Relaxed structures from a DFT study of the recoil ejection of HfF from the surface of initially bare monoclinic HfO2(-111), then modified (O replaced by 2 F: 1.5 per nm²)

They can include metastable forms, forms that only their symmetry keeps from distorting, and reference structures, such as a clean host or a free molecule. Many lattices were held, and may come from another functional. Learned potentials proposed many of the starting structures, and made any amorphous part.

A slab (4 F, 36 Hf and 70 O atoms), relaxed in r2SCAN with the first 36 atoms held:
110
Lattice="11.8704 0 0 -4.9449 11.0328 0 0 0 23.1" pbc="T T F"
O 7.925 3.174 2
O 2.319 6.852 2
O -3.286 10.529 2
O 10.59 0.415 2.448
O 4.985 4.093 2.448
O -0.62 7.771 2.448
O 4.385 0.5 2.553
O -1.22 4.177 2.553
O 5.045 7.855 2.553
O 8.164 0.628 2.949
Hf 9.442 2.306 2.904
O 2.559 4.306 2.949
Hf 3.837 5.984 2.904
O -3.046 7.983 2.949
Hf -1.768 9.662 2.904
O 1.771 1.988 3.135
O 8.036 5.665 3.135
O 2.431 9.343 3.135
Hf 3.791 2.556 3.16
Hf -1.815 6.234 3.16
Hf 4.451 9.911 3.16
Hf 6.25 0.095 3.445
Hf 0.579 0.316 3.425
Hf 0.645 3.773 3.445
Hf 6.844 3.994 3.425
Hf 6.91 7.45 3.445
Hf 1.239 7.671 3.425
O 5.826 2.099 3.943
O 0.221 5.776 3.943
O 6.486 9.454 3.943
O -0.571 2.208 4.154
O 5.695 5.886 4.154
O 0.089 9.564 4.154
O 8.513 3.061 4.492
O 2.908 6.738 4.492
O -2.697 10.416 4.492
O 3.741 2.906 5.113
O -1.867 6.588 5.129
O 4.395 10.273 5.12
O 6.64 0.171 5.494
O 1.033 3.857 5.49
O 7.305 7.537 5.493
O 0.226 0.276 5.724
O 6.49 3.955 5.727
O 0.903 7.642 5.726
Hf 5.503 2.02 6.029
Hf -0.131 5.713 6.014
Hf 6.155 9.388 6.027
O 4.875 7.787 6.138
O 4.216 0.424 6.17
O -1.392 4.114 6.175
Hf -0.3 2.261 6.275
Hf 5.993 5.934 6.271
Hf 0.359 9.617 6.277
Hf 8.52 3.541 6.49
Hf 2.952 7.218 6.462
Hf -2.681 10.861 6.461
O 9.66 1.68 6.575
O 4.053 5.358 6.594
O -1.557 9.031 6.561
Hf 8.37 0.126 6.741
Hf 2.777 3.774 6.699
Hf -2.852 7.458 6.77
O 1.766 1.827 7.035
O 8.041 5.527 7.044
O 2.427 9.199 7.062
O 1.627 5.62 7.249
O 7.233 1.936 7.252
O -3.97 9.289 7.264
O 4.453 2.825 7.587
O -1.071 6.578 7.618
O 5.112 10.189 7.596
O 6.062 6.541 8.243
O -0.2 2.822 8.278
O 0.445 10.128 8.306
O 8.899 3.564 8.575
O 3.25 7.283 8.574
O -2.296 10.947 8.558
O 2.435 3.692 8.789
O 8.037 0.047 8.855
O -3.16 7.4 8.862
O 0.201 0.188 9.223
Hf 1.501 1.725 9.16
O 6.413 3.863 9.205
Hf 2.19 9.095 9.186
Hf 7.689 5.474 9.325
Hf 2.024 5.682 9.293
Hf 7.622 2.073 9.453
Hf 4.494 3.265 9.524
Hf -3.548 9.418 9.454
Hf 5.176 10.615 9.533
Hf -1.069 6.904 9.568
O 0.963 7.495 9.62
Hf -1.298 3.493 9.793
Hf 5.124 7.198 9.84
Hf -0.633 10.859 9.82
O 5.706 1.501 9.891
O 0.156 5.119 9.88
O 6.407 8.901 9.915
O 9.734 1.553 10.042
O -1.456 8.897 10.013
O 3.893 5.304 10.145
O 3.281 1.708 10.2
O -2.285 5.368 10.22
O 3.934 9.044 10.262
F 0.389 2.552 10.741
O 6.584 6.252 10.737
F 1.059 9.978 10.767
F 8.044 3.122 11.095
F -3.036 10.493 11.078
